Calculated properties

Task: estimate the r2SCAN ΔSCF on r2SCAN+rVV10 geometries result for a Si atom (in C4H12NSi; bonded to N and 2 C, and to 2 Ta of the surface) of reacted SiMe3(NMe2) (split into C4H12NSi (on Ta), CH2 (on Ta) and H (on Ta)) on bare θ-TaN(0001), ending in Ta (surface coverage 1.12 nm⁻²) (remark: not checked against measurements; the surface is metastable, as it has a lower form; other products may be lower).
Answer: core-level Si 2p3/2 binding-energy shift (relative to Si bonded to N and 3 C in gaseous SiMe3(NMe2), after adding the adsorbate-free surface's work function) -0.59 eV, initial-state part of the Si 2p3/2 shift (relative to Si bonded to N and 3 C in gaseous SiMe3(NMe2), after adding the adsorbate-free surface's work function) 2.14 eV and final-state (screening) part of the Si 2p3/2 shift (relative to Si bonded to N and 3 C in gaseous SiMe3(NMe2), after adding the adsorbate-free surface's work function) -2.73 eV

Q: What does PBEsol ΔSCF on r2SCAN+rVV10 geometries give for a Si atom (in C4H12NSi; bonded to 2 H and N, and to O of the surface) of the adsorbed product of the step O-H* + SiH2(NEt2)2 → O-SiH2(NEt2)* + HNEt2 on hydroxylated monoclinic HfO2(-111) slab carrying 2.3 terminal OH groups, 2.3 bridging OH groups and 2.3 H2O molecules per square nanometer of surface (surface coverage 0.76 nm⁻²) (remark: not checked against measurements; the product may have lower forms)?
A: The silicon 2p3/2 core-level binding-energy shift relative to gas-phase BDEAS Si bonded to 2 H and 2 N is -0.28 eV.